Calculations on a near-interface O vacancy with added NH, for a-Al2O3 on a-InGaZn4O7 (0.2 Å into the amorphous Al2O3 from interface 1) with r2SCAN (remark: one site in one model; one charge is only metastable; the glass itself may hold the carrier; the passivant doesn't stay bonded at the defect; the same calculation in HSE06 missed its lab check) yield a thermodynamic charge-state transition energy (-1/-2) measured from the valence band top of amorphous InGaZn4O7 of 1.44 eV.
With HISS, we obtain for near-interfacial V_O defect containing 2 added H atoms, a-HfO2 on a-InGaZn4O7 (1.0 Å into the amorphous HfO2 from interface 1) (remark: one site in one model; one charge is only metastable; the passivant doesn't stay bonded at the defect; the defect moves or rebonds away from this site; a nearby site is lower; a lower state of another sort isn't counted; its depth differs with its charge; the same calculation in HSE06 missed its lab check) a thermodynamic charge-state transition energy (+4/+2) measured from the valence band top of amorphous InGaZn4O7 of 4.17 eV.